ωB97M-V//ωB97X-D3(BJ) run on gas-phase ligand exchange PtH(CH3)2Cp + AlH3 → PtH2(CH3)Cp + AlH2(CH3) finished: Eckart tunneling correction factor for the highest transition state at 100 °C = 1.1, Eckart tunneling correction factor for the highest transition state at 200 °C = 1, Eckart tunneling correction factor for the highest transition state at 300 °C = 1, Eckart tunneling correction factor for the highest transition state at 400 °C = 1
ωB97M-V//ωB97X-D3(BJ) run on reaction of MoBr4 with H2O2 to form Mo(OOH)Br3 and HBr in the gas phase finished: Eckart tunneling correction factor for the highest transition state at 100 °C = 1.4, Eckart tunneling correction factor for the highest transition state at 200 °C = 1.3, Eckart tunneling correction factor for the highest transition state at 300 °C = 1.2, Eckart tunneling correction factor for the highest transition state at 400 °C = 1.1
ωB97M-V//ωB97X-D3(BJ) run on reaction of Ga(C2H5)3 with CH3CH2OH to form Ga(CH3CH2O)(C2H5)2 and C2H6 in the gas phase finished: Eckart tunneling correction factor for the highest transition state at 100 °C = 3.6, Eckart tunneling correction factor for the highest transition state at 200 °C = 2.2, Eckart tunneling correction factor for the highest transition state at 300 °C = 1.7, Eckart tunneling correction factor for the highest transition state at 400 °C = 1.5
ωB97M-V//ωB97X-D3(BJ) run on bimolecular metathesis of gaseous Si(CH3)3(N(CH3)2) and SiCl(CH3)3 to gaseous SiCl(CH3)2(N(CH3)2) and Si(CH3)4 finished: Eckart tunneling correction factor for the highest transition state at 100 °C = 1, Eckart tunneling correction factor for the highest transition state at 200 °C = 1, Eckart tunneling correction factor for the highest transition state at 300 °C = 1, Eckart tunneling correction factor for the highest transition state at 400 °C = 1
ωB97M-V//ωB97X-D3(BJ) run on gas-phase abstraction Sc(Me-amd)3 + CH3 → Sc(CH3NC(CH2)NCH3)(Me-amd)2 + CH4, Me-amd: N,N'-dimethylacetamidinate finished: Eckart tunneling correction factor for the highest transition state at 100 °C = 9.6, Eckart tunneling correction factor for the highest transition state at 200 °C = 3.8, Eckart tunneling correction factor for the highest transition state at 300 °C = 2.4, Eckart tunneling correction factor for the highest transition state at 400 °C = 1.9
ωB97M-V//ωB97X-D3(BJ) run on the gas-phase ligand exchange W(CH3)3Br2 + Al(CH3)3 → W(CH3)4Br + Al(CH3)2Br finished: Eckart tunneling correction factor for the highest transition state at 100 °C = 1, Eckart tunneling correction factor for the highest transition state at 200 °C = 1, Eckart tunneling correction factor for the highest transition state at 300 °C = 1, Eckart tunneling correction factor for the highest transition state at 400 °C = 1
ωB97M-V//ωB97X-D3(BJ) run on reaction of TiCl4 with CH3CH2OH to form Ti(CH3CH2O)Cl3 and HCl in the gas phase finished: Eckart tunneling correction factor for the highest transition state at 100 °C = 1.6, Eckart tunneling correction factor for the highest transition state at 200 °C = 1.4, Eckart tunneling correction factor for the highest transition state at 300 °C = 1.2, Eckart tunneling correction factor for the highest transition state at 400 °C = 1.2
ωB97M-V//ωB97X-D3(BJ) run on the gas-phase protolysis Ti(N(CH3)2)2Cl2 + N2H4 → Ti(N(CH3)2)(NH2NH)Cl2 + HN(CH3)2 finished: Eckart tunneling correction factor for the highest transition state at 100 °C = 2.8, Eckart tunneling correction factor for the highest transition state at 200 °C = 1.9, Eckart tunneling correction factor for the highest transition state at 300 °C = 1.6, Eckart tunneling correction factor for the highest transition state at 400 °C = 1.4
ωB97M-V//ωB97X-D3(BJ) run on gas-phase conversion of VOCl3 to VO(SiCl3)Cl2 via silylation by Si2Cl6 with release of SiCl4 finished: Eckart tunneling correction factor for the highest transition state at 100 °C = 1, Eckart tunneling correction factor for the highest transition state at 200 °C = 1, Eckart tunneling correction factor for the highest transition state at 300 °C = 1, Eckart tunneling correction factor for the highest transition state at 400 °C = 1
ωB97M-V//ωB97X-D3(BJ) run on gas-phase oxidative addition of PH3 to Ru(dmbd)(CO)2 to give RuH(dmbd)(PH2)(CO)2, dmbd: 2,3-dimethylbutadiene finished: Eckart tunneling correction factor for the highest transition state at 100 °C = 1, Eckart tunneling correction factor for the highest transition state at 200 °C = 1, Eckart tunneling correction factor for the highest transition state at 300 °C = 1, Eckart tunneling correction factor for the highest transition state at 400 °C = 1
ωB97M-V//ωB97X-D3(BJ) run on formation of SiHCl2SiCl3 from SiCl4 and SiHCl via gas-phase insertion finished: Eckart tunneling correction factor for the highest transition state at 100 °C = 1, Eckart tunneling correction factor for the highest transition state at 200 °C = 1, Eckart tunneling correction factor for the highest transition state at 300 °C = 1, Eckart tunneling correction factor for the highest transition state at 400 °C = 1
ωB97M-V//ωB97X-D3(BJ) run on reaction of ReF6 with HCOOH to form Re(HCOO)F5 and HF in the gas phase finished: Eckart tunneling correction factor for the highest transition state at 100 °C = 1, Eckart tunneling correction factor for the highest transition state at 200 °C = 1, Eckart tunneling correction factor for the highest transition state at 300 °C = 1, Eckart tunneling correction factor for the highest transition state at 400 °C = 1
ωB97M-V//ωB97X-D3(BJ) run on reaction of TaH(CH3)2Cl2 with H2 to form TaH2(CH3)Cl2 and CH4 in the gas phase finished: Eckart tunneling correction factor for the highest transition state at 100 °C = 1.7, Eckart tunneling correction factor for the highest transition state at 200 °C = 1.4, Eckart tunneling correction factor for the highest transition state at 300 °C = 1.2, Eckart tunneling correction factor for the highest transition state at 400 °C = 1.2
ωB97M-V//ωB97X-D3(BJ) run on gas-phase ligand exchange Ni(CH2CHCH2)Cp + SiF4 → NiCpF + SiF3CH2CHCH2 finished: Eckart tunneling correction factor at 100 °C for the highest transition state on the triplet path = 1, Eckart tunneling correction factor at 200 °C for the highest transition state on the triplet path = 1, Eckart tunneling correction factor at 300 °C for the highest transition state on the triplet path = 1, Eckart tunneling correction factor at 400 °C for the highest transition state on the triplet path = 1
ωB97M-V//ωB97X-D3(BJ) run on the gas-phase oxidative addition IrCl(CO)2 + CH3CH2I → Ir(C2H5)ClI(CO)2 finished: Eckart tunneling correction factor for the highest transition state at 100 °C = 1.1, Eckart tunneling correction factor for the highest transition state at 200 °C = 1, Eckart tunneling correction factor for the highest transition state at 300 °C = 1, Eckart tunneling correction factor for the highest transition state at 400 °C = 1
ωB97M-V//ωB97X-D3(BJ) run on reaction of BH(CH3)2 with H2 to form BH2CH3 and CH4 in the gas phase finished: Eckart tunneling correction factor for the highest transition state at 100 °C = 2.5, Eckart tunneling correction factor for the highest transition state at 200 °C = 1.7, Eckart tunneling correction factor for the highest transition state at 300 °C = 1.4, Eckart tunneling correction factor for the highest transition state at 400 °C = 1.3
ωB97M-V//ωB97X-D3(BJ) run on reaction of TiBr3I with HI to form TiBr2I2 and HBr in the gas phase finished: Eckart tunneling correction factor for the highest transition state at 100 °C = 1.2, Eckart tunneling correction factor for the highest transition state at 200 °C = 1.1, Eckart tunneling correction factor for the highest transition state at 300 °C = 1.1, Eckart tunneling correction factor for the highest transition state at 400 °C = 1.1
ωB97M-V//ωB97X-D3(BJ) run on ligand-exchange pathway from InCl3 + SiH2I2 to InCl2I + SiH2ClI in the gas phase finished: Eckart tunneling correction factor for the highest transition state at 100 °C = 1, Eckart tunneling correction factor for the highest transition state at 200 °C = 1, Eckart tunneling correction factor for the highest transition state at 300 °C = 1, Eckart tunneling correction factor for the highest transition state at 400 °C = 1
ωB97M-V//ωB97X-D3(BJ) run on abstraction reaction Ta(CH3)3Cl2 + H → Ta(CH2)(CH3)2Cl2 + H2 in the gas phase finished: Eckart tunneling correction factor for the highest transition state at 100 °C = 4.9, Eckart tunneling correction factor for the highest transition state at 200 °C = 2.6, Eckart tunneling correction factor for the highest transition state at 300 °C = 1.9, Eckart tunneling correction factor for the highest transition state at 400 °C = 1.6
ωB97M-V//ωB97X-D3(BJ) run on formation of Sn(GeH2CH3)(CH3)3 from Sn(CH3)4 and GeH2 via gas-phase insertion finished: Eckart tunneling correction factor for the highest transition state at 100 °C = 1, Eckart tunneling correction factor for the highest transition state at 200 °C = 1, Eckart tunneling correction factor for the highest transition state at 300 °C = 1, Eckart tunneling correction factor for the highest transition state at 400 °C = 1
ωB97M-V//ωB97X-D3(BJ) run on the gas-phase protolysis WH3Cl3 + H2 → WH4Cl2 + HCl finished: Eckart tunneling correction factor for the highest transition state at 100 °C = 1.3, Eckart tunneling correction factor for the highest transition state at 200 °C = 1.2, Eckart tunneling correction factor for the highest transition state at 300 °C = 1.1, Eckart tunneling correction factor for the highest transition state at 400 °C = 1.1
ωB97M-V//ωB97X-D3(BJ) run on the gas-phase ligand exchange SiF4 + GeH4 → SiHF3 + GeH3F finished: Eckart tunneling correction factor for the highest transition state at 100 °C = 1.1, Eckart tunneling correction factor for the highest transition state at 200 °C = 1, Eckart tunneling correction factor for the highest transition state at 300 °C = 1, Eckart tunneling correction factor for the highest transition state at 400 °C = 1
ωB97M-V//ωB97X-D3(BJ) run on gas-phase protolysis MoCp2Cl2 + CH3OH → Mo(CH3O)Cp2Cl + HCl finished: Eckart tunneling correction factor for the highest transition state at 100 °C = 1, Eckart tunneling correction factor for the highest transition state at 200 °C = 1, Eckart tunneling correction factor for the highest transition state at 300 °C = 1, Eckart tunneling correction factor for the highest transition state at 400 °C = 1
ωB97M-V//ωB97X-D3(BJ) run on the gas-phase protolysis MoOCl3 + (CH3)2NNH2 → MoO(CH3N(CH3)NH)Cl2 + HCl finished: Eckart tunneling correction factor for the highest transition state at 100 °C = 1, Eckart tunneling correction factor for the highest transition state at 200 °C = 1, Eckart tunneling correction factor for the highest transition state at 300 °C = 1, Eckart tunneling correction factor for the highest transition state at 400 °C = 1